Simulation summary

* pre-reaction complex of the gas-phase silylation RuF5 + Si2Cl6 → Ru(SiCl3)F4 + SiCl3F, quartet electronic state: ωB97X-D3(BJ) r(Si–F) for the bond made in the reaction 3.01 Å, Mayer bond order of the new Si–F bond made by the reaction 0.00
* Ga-Zn-O in the amorphous phase (Ga:Zn at. ratio 1:5), O atom (bonded to 1 Ga and 2 Zn at 1.79 to 1.95 Å), defect-free, melt-quenched sample 7: LAK on r2SCAN geometries (remark: such values missed their lab check; a learned potential made the glass; the sign means little, as η is near 1) ¹⁷O quadrupolar coupling constant C_Q -3.52 MHz
* elementary step Mo(NH<sub>3</sub>)Cl<sub>5</sub>* → Mo(HCl)(NH<sub>2</sub>)Cl<sub>4</sub>* on β-Mo<sub>2</sub>N(001) with Mo/N termination: harmonic transition-state theory on rev-vdW-DF2 (remark: this method missed its lab check on barriers; only an estimate, as no saddle converged) log10 of the forward rate constant in s⁻¹ at 200 °C -0.6, log10 of the forward rate constant in s⁻¹ at 300 °C 1.9, log10 of the forward rate constant in s⁻¹ at 400 °C 3.6, base-10 logarithm of the reverse reaction rate constant in s⁻¹ at 300 °C 13.1
* hydroxylated α-Al<sub>2</sub>O<sub>3</sub>(0001) surface bearing 15.3 bridging OH per nm², reaction O-H* + In(NMe2)3 → O-In(NMe2)2* + HNMe2 (first ligand exchange), periodic cell with a 1.37 nm² cross section: r2SCAN+rVV10 (remark: not checked against measurements) ΔE<sub>ads</sub> of the pre-reaction complex (negative when bound) -2.43 eV, E(separated products) − E(separated reactants) -1.68 eV, overall reaction energy at the most favourable site found (isolated reactants → isolated products) -1.78 eV, ΔE (separated reactants → adsorbed products, before desorption) -2.69 eV, desorption energy of the gas-phase product 1.01 eV
* an α-In2Se3-type monolayer of AlGaSeTe2 (Te-Al-Se-Ga-Te from the bottom), the polar form is the one with its fourfold metal below, in the reversed form with its fourfold metal above, on the polar form's lattice: r2SCAN+rVV10 (remark: not checked against measurements; the polar form is unstable) Al-Te distance for Al with 6 neighbors 2.71 Å, Al-Se distance for Al with 6 neighbors 2.77 Å, Ga-Se distance for Ga with 4 neighbors 2.34 Å, Ga-Te distance for Ga with 4 neighbors 2.65 Å
* BN (boron nitride) [F-43m], magnesium incorporated on the boron sublattice neighboring beryllium incorporated on the boron sublattice, most favourable atomic arrangement for each defect charge: DD-r2SCAN (remark: the pair may not be bound; not checked against measurements) defect relaxation volume in charge state -2 at E<sub>F</sub> = E<sub>VBM</sub> 13.2 Å³, ΔV<sub>rel</sub> (q = -2, E<sub>F</sub> = E<sub>C</sub>) 12.0 Å³, min. slope of formation energy vs. (001) biaxial tensile strain across orientational variants of the defect, q = -2, E<sub>F</sub> = VBM -549 meV/%, upper bound over defect orientations of the formation energy change per unit tensile biaxial strain in the (001) plane, charge -2, Fermi level at VBM -496 meV/%, strain derivative of the defect formation energy for uniaxial stress along [110] (tensile strain positive), charge state -2, E<sub>F</sub> at the VBM, minimum over defect orientations -286 meV/%, maximum strain derivative of the defect formation energy over orientations, uniaxial tension along [110], charge state -2, Fermi level at the VBM -228 meV/%
* an O vacancy with added F near the interface of amorphous SiO2 on monolayer MoS2, 1.8 Å into the amorphous SiO2 from interface 1: TASK (remark: one site in one model; includes a wider rearrangement of the stack; the same calculation in HSE06 missed its lab check) CTL (+1/0) referenced to the VBM of single-layer MoS<sub>2</sub> 1.16 eV
* isolated cobalt adatom on the (110) surface of copper subjected to 1.5% tensile biaxial strain: r2SCAN+rVV10 nearest-neighbor Cu distance at the saddle point of the minimum-barrier hop 2.32 Å, height above the topmost atom of the clean surface at the saddle point of the lowest-barrier hop 1.06 Å, Bader charge at the saddle point of the lowest-barrier hop 0.17 e, abs(m<sub>s</sub>) of the adatom from Hirshfeld partitioning, saddle point of the lowest-barrier hop 2.07 μ_B